First-principles data

r²SCAN+D3(BJ) gives ZrS2 [R-3m] (-3% biaxial strain in the (0001) plane) a strain perpendicular to the (0001) plane of 1.653 %.
HSE06 hybrid DFT predicts that barium cyanamide [No. 166] (ε_biax = +0.5% in the (0001) plane) has a strain perpendicular to the (0001) plane of -0.395 %.
r²SCAN+D3(BJ) predicts that ZrPtS3Te [P3m1] (+1% biaxial strain in the (0001) plane) has a strain perpendicular to the (0001) plane of -0.924 %.
HSE06+D3 gives Sb2S2Se [No. 166] (ε_biax = -2.25% in the (0001) plane) a strain perpendicular to the (0001) plane of 1.959 %.
r2SCAN meta-GGA predicts that SnGe2C [No. 160] (ε_biax = -2% in the (0001) plane) has a strain perpendicular to the (0001) plane of 0.669 %.
r2SCAN meta-GGA gives delta-SnAu (ε_biax = +2.4% in the (0001) plane) a strain perpendicular to the (0001) plane of -1.344 %.
r²SCAN+D3(BJ) predicts that YHBr2 [No. 194] (ε_biax = -2.4% in the (0001) plane) has a strain perpendicular to the (0001) plane of 1.067 %.
r2SCAN meta-GGA gives Ga3RuCaLi [No. 160] (ε_biax = +1.5% in the (0001) plane) a strain perpendicular to the (0001) plane of -0.898 %.
r2SCAN meta-GGA gives Mg2SrN2 [No. 164] (ε_biax = -1% in the (0001) plane) a strain perpendicular to the (0001) plane of 0.533 %.
HSE06+D3 predicts that hafnium molybdate [No. 164] (ε_biax = -3.6% in the (0001) plane) (remark: doubtful: two programs disagree under rVV10) has a strain perpendicular to the (0001) plane of 6.579 %.
HSE06 hybrid DFT gives germanium disulfide [No. 152] (ε_biax = +0.75% in the (0001) plane) a strain perpendicular to the (0001) plane of -0.216 %.
r2SCAN meta-GGA predicts that Pd3Si2 [No. 166] (ε_biax = -2.4% in the (0001) plane) has a strain perpendicular to the (0001) plane of 1.699 %.
r2SCAN meta-GGA predicts that SnSi5C6 [No. 156] (ε_biax = -2.4% in the (0001) plane) has a strain perpendicular to the (0001) plane of 0.521 %.
r²SCAN+D3(BJ) predicts that PtHfSe3Te [No. 156] (ε_biax = -0.75% in the (0001) plane) has a strain perpendicular to the (0001) plane of 0.689 %.
r2SCAN meta-GGA predicts that Au2CrO2 [P-3m1] (+1% biaxial strain in the (0001) plane) has a strain perpendicular to the (0001) plane of -0.700 %.
r2SCAN meta-GGA gives GaInMgO4 [No. 160] (ε_biax = -2% in the (0001) plane) a strain perpendicular to the (0001) plane of 1.907 %.